Relaxed structures from a DFT study of the P vacancy at the P core of the 90° Shockley partial in InP (F-43m)

They can include metastable forms and reference structures, such as a clean host or a free molecule. Learned potentials proposed many of the starting structures, and made any amorphous part.

The defect in the dipole's cell (In288P287, charge -3), relaxed in r2SCAN:
575
Lattice="20.4103 -20.5032 0.021 22.9027 20.5032 -0.0398 0 0 16.707" pbc="T T T"
P 11.412 -10.707 0.018
P 18.67 -10.689 0.007
In 21.085 -9.829 0.005
P 21.137 -7.269 0.007
P 28.318 -7.241 0.005
In 8.956 -6.379 0.014
In 23.549 -6.398 0.003
In 30.717 -6.369 0.02
P 16.481 -3.852 -0.003
P 8.856 -3.82 0.015
P 23.685 -3.843 0.007
P 30.808 -3.827 0.014
In 3.97 -2.982 0.003
In 18.928 -2.993 0.004
In 26.097 -2.957 -0.007
P 19.35 -0.457 -0.001
P 26.49 -0.423 -0.005
In 8.189 0.41 0.035
P 36.837 2.904 -0.02
P 22.066 2.985 -0.001
P 29.327 2.965 0.003
In 31.842 3.668 0.032
In 17.375 3.905 -0.001
In 24.492 3.853 0
P 31.875 6.29 0.019
P 17.44 6.448 0.001
P 24.6 6.414 -0.002
In 34.29 7.194 -0.02
In 19.834 7.283 -0.005
In 27.026 7.258 0.004
P 19.843 9.832 -0.007
P 27.055 9.824 -0.007
In 15.028 10.689 -0.001
In 22.239 10.692 -0.014
In 29.481 10.664 -0.001
P 14.977 13.237 0.014
P 22.187 13.248 -0.027
P 29.446 13.233 -0.02
In 17.375 14.053 -0.027
In 24.59 14.103 -0.028
P 3.544 -0.442 0.065
In 33.208 -2.938 0.177
In 14.541 0.598 0.202
P 34.026 -0.549 0.862
In 12.052 0.602 1.467
P 12.753 -3.727 1.932
P 36.079 -0.603 1.858
In 12.672 -6.31 2.031
P 29.991 -0.462 2.029
In 40.854 0.435 2.02
P 11.42 3.047 2.016
In 6.753 3.904 2.033
In 13.782 3.954 2.048
In 9.065 7.299 2.031
P 20.844 16.64 2.034
In 23.226 17.51 2.038
P 22.859 20.056 2.04
P 17.61 -17.516 2.08
In 20.015 -16.657 2.091
P 19.908 -14.099 2.092
P 27.083 -14.053 2.069
In 15.011 -13.292 2.097
In 22.313 -13.242 2.093
P 15.032 -10.704 2.094
P 22.287 -10.684 2.091
P 29.451 -10.666 2.078
In 31.861 -9.869 2.084
In 10.217 -9.789 2.109
In 17.456 -9.837 2.097
In 24.687 -9.812 2.092
P 17.515 -7.267 2.103
P 24.727 -7.26 2.092
P 31.852 -7.341 2.085
P 10.234 -7.193 2.101
In 19.943 -6.41 2.098
In 27.131 -6.4 2.087
P 5.232 -3.824 2.103
P 20.091 -3.85 2.108
P 27.234 -3.85 2.082
In 36.53 -3.11 2.097
In 22.52 -2.973 2.095
In 29.638 -3.001 2.084
In 7.651 -2.918 2.141
In 15.28 -2.933 2.064
P 15.899 -0.443 2.123
P 22.882 -0.428 2.1
In 4.791 0.432 2.13
In 18.273 0.423 2.116
In 25.311 0.453 2.064
P 4.392 2.979 2.072
P 18.501 2.981 2.088
P 25.686 2.998 2.094
In 35.514 3.665 2.074
In 20.899 3.849 2.093
In 28.152 3.829 2.1
P 35.498 6.285 2.067
P 21.005 6.407 2.086
P 28.234 6.399 2.097
P 13.834 6.488 2.078
In 30.687 7.199 2.11
In 16.238 7.285 2.08
In 23.409 7.275 2.088
P 16.234 9.83 2.081
P 23.439 9.836 2.078
P 30.71 9.795 2.088
In 18.631 10.669 2.078
In 25.851 10.694 2.08
P 18.583 13.215 2.065
P 25.817 13.257 2.066
In 20.967 14.089 2.059
In 28.236 14.115 2.073
In 34.233 -6.492 2.18
P 33.006 2.847 2.214
P 34.168 -3.973 2.304
P 7.246 -0.377 2.254
In 32.375 0.326 2.574
P 12.313 -0.42 3.857
In 37.202 0.417 3.973
In 11.645 -2.889 4.091
P 39.67 -0.439 4.089
In 1.144 0.432 4.147
In 28.84 0.418 4.09
P 14.913 2.979 4.123
P 36.86 2.962 4.149
P 7.872 3.109 4.145
In 39.281 3.831 4.129
In 10.262 3.948 4.116
P 10.254 6.489 4.122
P 22.177 13.234 4.148
In 24.578 14.092 4.149
P 24.448 16.647 4.132
In 19.662 17.522 4.124
P 21.223 -17.519 4.179
In 23.621 -16.66 4.184
P 16.278 -14.107 4.18
P 23.506 -14.104 4.182
In 18.693 -13.251 4.181
In 25.9 -13.243 4.175
P 11.42 -10.696 4.194
P 18.679 -10.688 4.181
P 25.857 -10.692 4.178
In 28.255 -9.854 4.172
In 13.831 -9.783 4.173
In 21.092 -9.83 4.18
P 21.145 -7.271 4.181
P 28.255 -7.318 4.178
P 13.861 -7.193 4.154
In 30.671 -6.567 4.179
In 16.311 -6.373 4.188
In 23.553 -6.397 4.178
In 9.034 -6.252 4.193
P 30.638 -4.052 4.164
P 37.735 -3.918 4.178
P 16.427 -3.807 4.198
P 23.693 -3.843 4.18
P 9.069 -3.64 4.2
In 3.946 -2.993 4.179
In 18.897 -2.97 4.192
In 26.107 -2.976 4.171
P 3.552 -0.448 4.173
P 26.434 -0.43 4.17
In 14.708 0.403 4.198
In 21.76 0.438 4.217
P 29.349 2.949 4.206
P 22.075 2.989 4.183
In 17.304 3.838 4.164
In 24.498 3.86 4.181
P 31.879 6.33 4.234
P 17.399 6.398 4.17
P 24.613 6.425 4.177
In 19.8 7.25 4.169
In 34.309 7.21 4.158
In 12.65 7.305 4.169
In 27.039 7.28 4.18
P 12.639 9.84 4.172
P 19.825 9.804 4.162
P 27.08 9.851 4.168
In 15.052 10.626 4.189
In 22.221 10.677 4.163
In 29.513 10.705 4.173
P 15.033 13.156 4.217
P 29.515 13.296 4.156
In 17.403 14.042 4.169
P 19.333 -0.435 4.257
In 31.859 3.738 4.304
In 32.946 -3.12 4.397
In 8.361 0.592 4.385
P 32.25 -0.647 5.088
In 10.844 0.593 5.657
P 30.201 -0.62 5.999
P 36.205 -0.498 6.096
In 36.527 -3.045 6.236
In 40.88 0.437 6.165
P 11.426 3.045 6.181
In 13.815 3.87 6.228
P 13.828 6.427 6.244
In 9.065 7.291 6.225
P 18.605 13.189 6.246
P 25.805 13.244 6.238
In 20.98 14.091 6.239
In 28.222 14.098 6.235
P 20.861 16.646 6.216
In 23.241 17.52 6.225
P 22.903 20.072 6.21
P 17.605 -17.516 6.267
In 20.016 -16.661 6.271
P 19.905 -14.101 6.274
P 27.081 -14.059 6.279
In 15.066 -13.237 6.27
In 22.311 -13.247 6.273
P 15.054 -10.664 6.259
P 22.282 -10.688 6.273
P 29.452 -10.668 6.264
In 31.856 -9.853 6.289
In 10.218 -9.79 6.284
In 17.478 -9.821 6.269
In 24.681 -9.818 6.265
P 17.533 -7.259 6.262
P 24.716 -7.267 6.271
P 31.848 -7.319 6.297
P 10.232 -7.196 6.28
In 34.251 -6.526 6.323
In 19.959 -6.405 6.27
In 27.123 -6.43 6.272
In 12.671 -6.312 6.267
P 27.207 -3.882 6.274
P 5.209 -3.85 6.26
P 20.111 -3.849 6.266
P 12.739 -3.724 6.273
In 29.613 -3.114 6.257
In 22.54 -2.975 6.274
In 7.617 -2.925 6.265
In 15.245 -2.917 6.309
P 6.996 -0.435 6.318
P 22.951 -0.435 6.287
In 4.627 0.425 6.3
In 18.1 0.435 6.326
In 25.371 0.455 6.292
P 4.379 2.984 6.261
P 18.469 2.981 6.261
P 25.689 3.005 6.275
In 20.879 3.843 6.262
In 28.142 3.842 6.271
In 35.65 3.824 6.275
In 6.751 3.894 6.261
P 20.992 6.404 6.26
P 28.233 6.408 6.275
P 35.555 6.392 6.256
In 30.68 7.218 6.317
In 16.227 7.253 6.265
In 23.398 7.27 6.258
P 16.24 9.797 6.28
P 23.431 9.831 6.252
P 30.706 9.807 6.273
In 18.636 10.645 6.255
In 25.844 10.684 6.252
P 34.212 -3.995 6.393
P 15.64 -0.376 6.426
P 33.231 2.922 6.406
In 33.9 0.441 6.707
P 10.575 -0.437 8.032
In 37.385 0.393 8.157
P 13.894 -7.243 8.332
P 37.721 -3.938 8.309
In 11.271 -2.908 8.264
P 39.781 -0.453 8.278
P 26.664 -0.428 8.301
In 29.184 0.414 8.287
P 7.93 2.987 8.328
P 29.398 2.964 8.335
P 14.993 3.112 8.341
In 39.282 3.839 8.331
In 10.289 3.907 8.281
P 10.251 6.455 8.309
In 12.651 7.275 8.333
P 12.641 9.816 8.35
P 27.052 9.827 8.345
In 22.237 10.694 8.343
P 22.19 13.249 8.332
P 29.444 13.24 8.334
In 17.401 14.026 8.325
In 24.592 14.104 8.33
P 24.47 16.66 8.317
In 19.656 17.494 8.306
P 21.22 -17.518 8.365
In 23.613 -16.653 8.367
P 16.279 -14.099 8.365
P 23.513 -14.092 8.363
In 18.695 -13.244 8.366
In 25.896 -13.188 8.352
P 11.416 -10.695 8.378
P 18.678 -10.68 8.363
P 25.879 -10.641 8.356
In 13.838 -9.82 8.357
In 21.093 -9.822 8.363
In 28.284 -9.794 8.35
P 21.146 -7.261 8.364
P 28.316 -7.246 8.361
In 8.955 -6.377 8.371
In 16.334 -6.404 8.356
In 23.56 -6.391 8.365
In 30.72 -6.391 8.38
P 8.854 -3.818 8.37
P 16.485 -3.847 8.352
P 23.71 -3.832 8.364
P 30.801 -3.836 8.384
In 3.975 -2.981 8.362
In 18.933 -2.988 8.361
In 26.128 -2.953 8.367
P 19.355 -0.452 8.354
P 3.556 -0.441 8.431
In 1.132 0.43 8.374
In 8.186 0.41 8.391
In 21.765 0.438 8.351
P 36.877 2.924 8.354
P 22.062 2.99 8.351
In 17.37 3.908 8.356
In 24.485 3.862 8.355
P 31.894 6.281 8.399
P 24.593 6.421 8.351
P 17.435 6.45 8.358
In 34.301 7.211 8.358
In 19.829 7.284 8.352
In 27.019 7.262 8.359
P 19.842 9.832 8.351
In 15.044 10.637 8.37
In 29.477 10.673 8.354
P 15.015 13.176 8.404
In 31.912 3.661 8.511
In 33.244 -3.106 8.562
In 14.534 0.6 8.559
P 33.999 -0.639 9.083
In 12.047 0.602 9.824
P 36.024 -0.65 10.047
P 12.753 -3.727 10.286
P 27.086 -14.045 10.426
P 22.293 -10.679 10.449
P 29.452 -10.652 10.438
In 12.672 -6.31 10.387
In 36.525 -3.16 10.406
In 15.279 -2.933 10.418
P 22.948 -0.427 10.428
In 25.409 0.437 10.385
In 40.842 0.438 10.41
P 4.395 2.983 10.43
P 11.418 3.046 10.373
P 18.499 2.984 10.441
P 25.699 2.992 10.425
In 28.164 3.809 10.445
In 6.755 3.911 10.39
In 20.896 3.853 10.446
In 13.78 3.952 10.405
P 35.499 6.263 10.426
P 21.001 6.411 10.442
P 28.239 6.387 10.433
P 13.835 6.486 10.438
In 9.066 7.31 10.39
In 16.241 7.277 10.448
In 23.406 7.278 10.443
P 23.437 9.838 10.434
P 30.707 9.804 10.438
In 18.634 10.668 10.439
In 25.85 10.695 10.435
P 18.588 13.215 10.432
P 25.816 13.258 10.423
In 20.971 14.089 10.42
In 28.234 14.119 10.429
P 20.849 16.641 10.402
In 23.23 17.513 10.401
P 22.85 20.059 10.406
P 17.619 -17.513 10.453
In 20.024 -16.653 10.456
P 19.911 -14.095 10.453
In 15.009 -13.302 10.456
In 22.316 -13.237 10.451
P 15.032 -10.711 10.45
In 10.217 -9.787 10.471
In 17.456 -9.838 10.453
In 24.694 -9.806 10.45
In 31.855 -9.841 10.453
P 17.519 -7.267 10.458
P 24.738 -7.254 10.45
P 31.843 -7.306 10.467
P 10.233 -7.192 10.457
In 34.24 -6.514 10.539
In 19.947 -6.407 10.454
In 27.142 -6.392 10.452
P 5.232 -3.821 10.462
P 20.105 -3.846 10.459
P 27.255 -3.845 10.451
In 22.537 -2.967 10.45
In 29.656 -2.986 10.493
In 7.652 -2.917 10.498
P 30.11 -0.471 10.464
P 15.897 -0.443 10.475
In 4.796 0.436 10.495
In 18.27 0.425 10.468
In 35.492 3.637 10.452
In 30.683 7.213 10.468
P 16.241 9.819 10.462
P 7.249 -0.375 10.613
P 33.046 2.667 10.632
P 34.183 -4 10.704
In 32.59 0.003 11.122
P 12.314 -0.421 12.212
In 11.645 -2.889 12.445
P 39.552 -0.448 12.412
In 37.016 0.349 12.409
P 21.232 -17.514 12.54
In 23.629 -16.648 12.542
P 16.261 -14.131 12.539
P 23.519 -14.09 12.538
In 18.676 -13.263 12.539
In 25.912 -13.216 12.531
P 11.42 -10.712 12.548
P 18.674 -10.698 12.536
P 25.886 -10.66 12.534
In 13.827 -9.793 12.529
In 21.088 -9.833 12.536
In 28.283 -9.788 12.531
P 21.147 -7.274 12.536
P 13.86 -7.201 12.508
P 28.318 -7.241 12.539
In 16.309 -6.377 12.541
In 23.557 -6.394 12.537
In 9.034 -6.251 12.548
P 37.703 -3.901 12.533
P 16.428 -3.81 12.549
P 23.705 -3.841 12.534
In 3.943 -2.991 12.538
In 18.898 -2.971 12.539
In 26.123 -2.966 12.546
P 3.544 -0.446 12.532
P 26.481 -0.429 12.508
In 1.134 0.434 12.513
In 21.781 0.431 12.538
P 36.828 2.914 12.51
P 14.916 2.976 12.478
P 22.081 2.984 12.526
P 29.337 2.96 12.546
P 7.874 3.113 12.5
In 17.307 3.836 12.522
In 24.507 3.848 12.522
In 39.247 3.803 12.493
In 10.263 3.954 12.472
P 17.404 6.395 12.534
P 24.616 6.415 12.521
P 10.256 6.496 12.478
In 34.3 7.188 12.521
In 12.651 7.314 12.524
In 19.802 7.252 12.529
In 27.042 7.27 12.521
P 19.827 9.807 12.525
P 27.081 9.844 12.516
P 12.639 9.85 12.527
In 22.223 10.678 12.522
In 29.509 10.711 12.524
P 22.176 13.235 12.51
P 29.514 13.3 12.509
In 17.389 14.062 12.522
In 24.577 14.093 12.508
P 24.444 16.649 12.494
In 19.631 17.524 12.476
In 30.722 -6.375 12.555
P 30.791 -3.841 12.574
P 9.07 -3.64 12.555
In 33.055 -2.594 12.633
P 19.347 -0.437 12.595
In 14.709 0.402 12.552
In 28.927 0.403 12.573
In 31.848 3.711 12.649
P 31.874 6.313 12.562
In 15.047 10.647 12.557
P 15.021 13.177 12.595
In 8.365 0.596 12.741
In 10.847 0.596 14.012
P 35.958 -0.506 14.514
In 40.792 0.413 14.508
P 11.43 3.047 14.534
P 22.845 20.074 14.55
P 17.591 -17.53 14.619
In 20.001 -16.67 14.623
P 19.9 -14.107 14.627
P 27.087 -14.05 14.632
In 15.016 -13.286 14.625
In 22.307 -13.246 14.625
P 15.036 -10.701 14.611
P 22.288 -10.685 14.625
P 29.458 -10.649 14.616
In 10.218 -9.795 14.633
In 17.459 -9.841 14.621
In 24.688 -9.805 14.617
In 31.857 -9.815 14.632
P 17.523 -7.275 14.614
P 24.736 -7.253 14.624
P 31.847 -7.281 14.642
P 10.233 -7.199 14.632
In 19.949 -6.414 14.62
In 27.142 -6.383 14.625
In 34.209 -6.374 14.646
In 12.671 -6.315 14.619
P 5.21 -3.852 14.614
P 20.101 -3.858 14.615
P 27.264 -3.84 14.634
P 12.741 -3.726 14.626
In 22.53 -2.981 14.618
In 36.496 -2.986 14.599
In 7.617 -2.925 14.619
In 29.649 -2.898 14.638
P 22.93 -0.442 14.622
P 30.205 -0.432 14.572
In 25.349 0.445 14.607
P 4.385 2.988 14.615
P 18.478 2.976 14.614
P 25.682 2.996 14.619
In 35.497 3.678 14.619
In 20.889 3.835 14.61
In 28.136 3.844 14.619
In 6.756 3.902 14.615
In 13.819 3.871 14.58
P 35.515 6.295 14.604
P 13.832 6.427 14.593
P 21 6.398 14.612
P 28.229 6.412 14.62
In 30.679 7.22 14.643
In 9.068 7.309 14.576
In 16.227 7.262 14.623
In 23.408 7.261 14.609
P 16.238 9.808 14.639
P 23.436 9.823 14.605
P 30.705 9.81 14.616
In 18.633 10.661 14.611
In 25.849 10.677 14.604
P 18.59 13.206 14.604
P 25.807 13.238 14.592
In 20.966 14.099 14.593
In 28.223 14.095 14.59
P 20.836 16.653 14.571
In 23.218 17.524 14.577
P 34.126 -3.833 14.663
In 15.247 -2.918 14.66
P 6.998 -0.435 14.67
In 4.63 0.428 14.652
In 18.111 0.43 14.669
P 33.09 2.727 14.686
P 15.649 -0.378 14.776
In 33.172 -0.021 14.983
P 10.578 -0.437 16.384
In 37.266 0.351 16.508
In 11.272 -2.908 16.616
P 39.711 -0.453 16.635
In 28.953 0.415 16.574
In 10.291 3.91 16.632
P 21.217 -17.522 16.711
In 23.61 -16.655 16.717
P 16.264 -14.115 16.714
P 23.512 -14.094 16.713
In 18.679 -13.255 16.714
In 25.894 -13.187 16.704
P 25.879 -10.64 16.707
In 13.832 -9.828 16.704
In 28.283 -9.788 16.703
P 13.891 -7.25 16.683
In 16.33 -6.408 16.707
P 37.677 -3.917 16.678
In 1.114 0.424 16.703
In 21.758 0.435 16.694
P 7.934 2.988 16.679
P 14.998 3.112 16.692
In 39.238 3.819 16.671
P 10.254 6.457 16.655
In 12.654 7.279 16.676
P 12.643 9.819 16.682
P 24.464 16.659 16.66
In 19.617 17.503 16.66
